Computed values

Formula & Space group & Case & Theory & Result \\
\hline
tetragonal VNi5Cu2 & I4/mmm & - & DFT-r2SCAN & incompressibility 213 GPa \\
monoclinic Bi4ZnO9 & P2/c & - & DFT-HSE06 & cell volume per atom 14 A^3/atom \\
monoclinic Ag2Al2SeS3 & C2 & temperature: 300, carriers: holes, doping: 19 & DFT-r2SCAN & AMSET hole mobility along the second-best axis at 300 K 7 cm2/V·s; Fröhlich scattering fraction for holes in the impurity-free crystal at 300 K 86 %; intrinsic hole–polar-phonon scattering rate at 300 K 116.1 per ps; μh (p = 10¹⁹ cm⁻³, 300 K, AMSET) 6 cm2/V·s; σ (p = 10¹⁹ cm⁻³, 300 K, AMSET) 9 S/cm; peak thermoelectric power factor (PF) for holes along the most favorable axis calculated with AMSET at 300 K 26.4 μW/(cm K²) \\
cubic YAl26P27 & F-43m & - & B3LYP & enthalpy of formation -1.0 eV per atom \\
orthorhombic HfGe2O6 & Pbcn & (110)-oriented surface & DFT-r2SCAN & ionization energy 7.9 eV \\
NaBaGe & Cmcm & - & DFT (LDA) & incompressibility 21 GPa \\
tetragonal HfCu & P4/nmm & - & DFT-r2SCAN & mass density 12.10 g/cm^3; decomposition energy ΔEd (compound minus competing phases) 25 meV atom⁻¹; cohesive energy per atom 5.32 eV per atom; D(EF) 0.54 per eV per atom \\
orthorhombic DyPt3Si2 & Imma & - & DFT-r2SCAN & enthalpy of formation -0.9 eV per atom \\